crystal	symmetry	system	functional	remark	result	measured
rutile FeF2	P42/mnm	+1% uniaxial strain along [001]	revPBE	doubtful	magnetic moment per atom 1.33 μ_B/atom	FeF2 (amorphous): saturation moment per atom 1.3 μB (film, approximate; saturated at high field, below 21 K, magnetization)
MgBi2TiO6	R3	-0.8% biaxial strain in the (0001) plane	LDA	doubtful	direction-averaged hole mass m_h (harmonic mean) 2.206 mₑ	-